Computed values

compound  space group  theory  wavelength of the reflectance dip [nm]  minimum reflectance of the dip [%]
tetragonal MgCoZn2  I4/mmm  r2SCAN meta-GGA  670  53
tetragonal CaAgAl3  I4mm  r2SCAN meta-GGA  520  53
tetragonal MnPd4In3  P4/mmm  r2SCAN meta-GGA  540  42
tetragonal Ti2IrPt  P4/mmm  r2SCAN meta-GGA  410  51
rhombohedral SrCa2LaAg4  R-3m  r2SCAN meta-GGA  670  35
orthorhombic FeCo7  Cmmm  r2SCAN meta-GGA  420  54
tetragonal Ba2BiCuO6  I4/mmm  r2SCAN meta-GGA  440  17
Hf3Ru3GeSi2  P-62m  r2SCAN meta-GGA  700  47
tetragonal Fe3Co4Pt  P4/mmm  r2SCAN meta-GGA  450  54
rhombohedral CaLaRh  R-3m  r2SCAN+rVV10  580  46
orthorhombic Ti2VSi6  C222  r2SCAN meta-GGA  460  44
SrCa2Ga2Al2  R-3m  r2SCAN meta-GGA  390  48
ScNi4Ga2  Fmmm  r2SCAN meta-GGA  460  43
orthorhombic Ac2Pd2Au  Cmmm  r2SCAN meta-GGA  460  39
monoclinic Hf5O2N5  Cm  r2SCAN meta-GGA  510  17
Hf2MnCu  Fm-3m  r2SCAN meta-GGA  440  43
orthorhombic Mg5NiAg6  Immm  r2SCAN meta-GGA  520  67
orthorhombic La2NiGa3  Fmmm  r2SCAN meta-GGA  600  43
monoclinic Ag5Au2Zn5  C2/m  r2SCAN meta-GGA  480  59
tetragonal Tb2InGe2  P4/mbm  r2SCAN meta-GGA  530  50
orthorhombic Tl4TeSe2  Cmcm  r2SCAN+rVV10  570  32
tetragonal BaCaSn3  P42/mmc  r2SCAN meta-GGA  480  48
cubic Mg6Cu16Si7  Fm-3m  r2SCAN meta-GGA  700  51
tetragonal La2PdAl10  I4/mmm  r2SCAN meta-GGA  460  58
monoclinic CaLa2Ru  C2/m  r2SCAN meta-GGA  400  48
tetragonal Sr2Pd3AuAs4  P-4m2  r2SCAN meta-GGA  400  27
hexagonal ScCo2Ga3  P6/mmm  r2SCAN meta-GGA  500  40
trigonal SrMg2InSn2  P-3m1  r2SCAN meta-GGA  410  63
trigonal YScTe2  P-3m1  r2SCAN+rVV10  530  20
tetragonal VRuAg2  P4/nmm  r2SCAN meta-GGA  400  57
tetragonal Hf2RhCu  P4/mmm  r2SCAN meta-GGA  400  32
Ba5Ag4In  P4/mmm  r2SCAN meta-GGA  610  30